DFT results

Formula & Symmetry & System & Theory & Remark & Work function φ [eV] \\
\hline
intermetallic Sr₂Ag₆Sn & #164 & (112̄0) facet, film thickness 11.9 Å & HSE06 & - & 3.58 \\
intermetallic Mg₅In & #155 & (101̄0) facet, film thickness 9.5 Å & WC & - & 3.12 \\
Sc₂SiTe & #166 & (101̄0) facet, film thickness 4.5 Å & r²SCAN & - & 3.86 \\
Ta2CN & Cmc21 & (110) surface, 8.2 Å film & HSE03 & - & 2.90 \\
intermetallic SrMgPdAg & #160 & (112̄0) facet, film thickness 11.5 Å & HSE06 & - & 3.23 \\
ordered W₀.₆Mo₀.₄ & #69 & (0 1 0) facet, film thickness 6.7 Å & r²SCAN & - & 4.85 \\
intermetallic FeCoPtNi & #119 & (1 0 0) facet, film thickness 3.7 Å & r²SCAN+rVV10 & - & 4.69 \\
Mn₃Ge₂ (manganese germanide) & #166 & (101̄1) facet, film thickness 8.4 Å & PBEsol & doubtful & 4.69 \\
intermetallic SrAu₂Al₂ & #129 & (1 0 0) facet, film thickness 8.9 Å & HSE06 & - & 3.70 \\
Y₂Ga₂Se (yttrium gallium selenide) & #166 & (112̄0) facet, film thickness 8.2 Å & rSCAN & - & 3.79 \\
intermetallic LaAgGa₂Al & #119 & (1 0 0) facet, film thickness 8.5 Å & SG4 & - & 3.64 \\
intermetallic ZrPtIn & #216 & (1 1 0) facet, film thickness 11.2 Å & HSE06 & - & 3.88 \\
intermetallic RuIn₃ & #62 & (1 0 0) facet, film thickness 3.6 Å & HISS & - & 3.39 \\
Au₄Cu₄Ge (gold copper germanide) & #139 & (0 0 1) facet, film thickness 5.7 Å & r²SCAN & - & 4.62 \\
intermetallic Au₂Sn & #139 & (1 0 1) facet, film thickness 10.2 Å & SOGGA & - & 4.24 \\
La2AgCu & Pmc21 & (110) surface, 3.7 Å film & r²SCAN & - & 3.44 \\
ScNiAlN (scandium nickel aluminum nitride) & #129 & (1 0 0) facet, film thickness 6.6 Å & r²SCAN & - & 3.65 \\
intermetallic ZrTiSn & #129 & (1 0 0) facet, film thickness 9.9 Å & r²SCAN+SOC & - & 3.92 \\
ordered HfAs₀.₅P₀.₅ & #160 & (112̄0) facet, film thickness 10.9 Å & r²SCAN+SOC & - & 3.97 \\
HfTaW₂Si₂ (hafnium tantalum tungsten silicide) & #42 & (1 1 0) facet, film thickness 8.7 Å & AM05 & - & 3.78 \\
intermetallic TaFeRhZn & #216 & (1 1 0) facet, film thickness 4.2 Å & vdW-DF & - & 4.32 \\
Ti4GaC2S & P-6m2 & (11-20) surface, 7.8 Å film & r²SCAN+D3(BJ)-ATM & - & 3.31 \\
RhPt₂Ge₄ (rhodium platinum germanide) & #12 & (0 1 0) facet, film thickness 6.7 Å & PBEsol & - & 4.51 \\
Mg2RhSi & P63/mmc & (10-10) surface, 10.8 Å film & HISS & - & 3.61 \\